Crystal, Symmetry, System, Theory, Remark, Result
In₅GaP₂As₄, P3m1, "Si(Ga) center, 1 in 4", HSE06 hybrid DFT, doubtful, total spin magnetic moment of the cell 0.000 μ_B; maximum local spin moment 0.000 μ_B
Pb3CdSn2Te6, Pm, "neutral Te vacancy (next to 2 Cd, 2 Pb and 2 Sn), 24-atom cell", DFT (PBEsol), -, average nearest-neighbor outward relaxation at the defect site -0.048 Å; displacement d_max of the most displaced host atom 0.350 Å
MgSc₂In intermetallic, Pmmm, "(110) face, 5.2 Å film", SG4, -, calculated band gap E_g 0.00 eV
Pd15WAl32, Im-3m, -, HSE03, doubtful, density of states within about 0.4 eV of the Fermi energy 0.327 states/eV per atom